Computed values

Compound, System, Method, Remark, "Transition level below conduction band (+2/0, between each charge's most stable site) [eV]"
oxygen vacancy in low-density amorphous InGaZnO₄ (5.53 g/cm³), 168-atom sample no. 4, HSE06, a learned potential made the glass; not checked against measurements; the RPA puts such levels lower in energy; corrected for the glass's own relaxation, 0.21